Q: What does r2SCAN ΔSCF on r2SCAN+rVV10 geometries give for an O atom (in Cl3HMoO2; bonded to O and Mo) of the adsorbed product of the step O-MoCl4* + H2O2 → O-MoCl3(OOH)* + HCl (earlier: MoCl5 binds at O-H and loses Cl as HCl) on α-cristobalite SiO2(101) with 4.9 single silanols per nm² (coverage 0.61 per nm²) (remark: not checked against measurements; the product may have lower forms)?
A: The initial-state part of the O 1s shift (relative to O bonded to H and O in gaseous H2O2) is 1.54 eV.